| crystal | space group | case | method | result |
|---|---|---|---|---|
| Fe2Pt9V | P4/mmm | neutral vanadium antisite on the Fe site, 48-atom cell | r2SCAN meta-GGA | electronic DOS in a window of about ±0.4 eV centered on the Fermi energy 0.823 states/eV per atom; electron spin polarization in an energy window around EF 2.73 %; total spin moment per cell 41.45 μ_B; largest atomic spin magnetic moment 3.634 μ_B |
| AlCuZr | Imma | Hf-for-Zr substitution, 8.33% Hf | r2SCAN meta-GGA | electronic DOS in a window of about ±0.4 eV centered on the Fermi energy 0.904 states/eV per atom |
| Ti3Ta2Al2C3 | R3m | neutral C vacancy (site 3 of 3), 40-atom cell | SOGGA | electronic DOS in a window of about ±0.4 eV centered on the Fermi energy 0.436 states/eV per atom |
| PtSiY2 | Amm2 | neutral Pt vacancy, 24-atom cell | HSE06 hybrid DFT | electronic DOS in a window of about ±0.4 eV centered on the Fermi energy 0.421 states/eV per atom |
| CaMg8Rh4 | C2/m | - | DFT (PBEsol) | electronic DOS in a window of about ±0.4 eV centered on the Fermi energy 0.538 states/eV per atom |
| D03 triiron silicide | - | Cu-for-Si substitution, 25% Cu | HSE06 hybrid DFT | electronic DOS in a window of about ±0.4 eV centered on the Fermi energy 0.414 states/eV per atom; electron spin polarization in an energy window around EF -44.66 %; total spin moment per cell 34.32 μ_B; largest atomic spin magnetic moment 3.064 μ_B |
| TaCoTe2 | P21/c | - | vdW-DF3-opt1 | electronic DOS in a window of about ±0.4 eV centered on the Fermi energy 0.710 states/eV per atom |
| CuMgZr4 | P4/mmm | - | DFT (PBEsol) | electronic DOS in a window of about ±0.4 eV centered on the Fermi energy 0.844 states/eV per atom |
| FeAlGe | I4mm | Sn substituting for Ge, 1 in 9 | DFT (PBEsol) | electronic DOS in a window of about ±0.4 eV centered on the Fermi energy 0.327 states/eV per atom; electron spin polarization in an energy window around EF 18.14 %; total spin moment per cell 8.921 μ_B; largest atomic spin magnetic moment 1.142 μ_B |
| Ag2Au9Sn | P4/mmm | neutral C interstitial, 24-atom cell | r2SCAN+SOC | electronic DOS in a window of about ±0.4 eV centered on the Fermi energy 0.310 states/eV per atom |
| Ni3PtSi4Zr2 | P-4m2 | neutral Zr antisite on the Si site (site 2 of 3), 40-atom cell | MS-B86bl | electronic DOS in a window of about ±0.4 eV centered on the Fermi energy 0.486 states/eV per atom |
| ZrW2MoSe5S3 | Pm | - | GAM | electronic DOS in a window of about ±0.4 eV centered on the Fermi energy 0.326 states/eV per atom |